Computed values

Sn on W's site beside an adatom of H in free-standing monolayer 2H-WSe2
functional: HSE06
remark: the same atoms are lower as another defect; such sites, shapes and spins missed their lab check
minimum Sn–Se distance for defect charge -1: 2.57 angstrom
Bader charge of Sn for the defect in charge state -1: 1.22 e
minimum H–Se distance for defect charge -1: 1.48 angstrom
z(H) − z(outer atomic plane), charge state q = -1: 1.17 angstrom
Bader charge of H for the defect in charge state -1: -0.09 e